First-principles data

Sn5GeN8 [Pm] was studied in SevenNet-l3i5 (machine-learned potential) (remark: doubtful: the cell and its end members may not have kept one structure), where its ΔH_mix relative to Sn3N4 (P63/m) and Ge3N4 (P63/m) equals 30.40 meV per atom.